Calculated properties

gaseous Ni(PF3)3, name: tris(trifluorophosphine)nickel by ωB97M-V//ωB97X-D3(BJ) (remark: not checked against measurements; the double hybrid and the other functionals disagree) → IE_v 8.66 eV, adiabatic ionization energy (AIE) 7.77 eV
Y$_{2}$Si$_{2}$O$_{7}$ with an amorphous structure, reaction Si-O + H2O → Si-OH + H-O of one molecule with one Si-O bond, at one 1.57 Å bond between the attacked Si (bonded to 4 O) and the leaving O (bonded to 1 Si and 1 Y, bond angle 139°), selected for its low transition state by r²SCAN+rVV10 (remark: a learned potential made the glass; other bonds change too; the attacked bond doesn't fully break; includes a lasting rearrangement of the glass) → reaction-energy zero-point correction ΔZPE (free gas and pristine glass as reference) 0.11 eV
CH$_{3}$I(ads) → CH$_{3}$(ads) + I(ads) on TiN(100) with mixed N/Ti termination by r²SCAN+rVV10//rev-vdW-DF2 (remark: not checked against measurements) → reaction energy E$_{rxn}$, non-interacting separate adsorbates -1.76 eV
dissociation of SnF$_{3}$Cl into SnF$_{3}$ and Cl in the gas phase by r²SCAN-D4//ωB97X-D3(BJ) (remark: not checked against measurements) → BDE at 0 K 3.49 eV